DFT results

Crystal  Symmetry  System  Theory  Remark  Substitution energy [eV]
tetragonal Nb<sub>4</sub>BSi  No. 124  vanadium at the niobium position, 1 in 16  MS1  doubtful: it includes the strain energy of another functional's geometry  0.35
tetragonal Zr<sub>5</sub>Te<sub>4</sub>  No. 87  magnesium at the zirconium position (Mg<sub>Zr</sub>) (7-fold site), 1 in 15  DFT-HSE06  -  1.18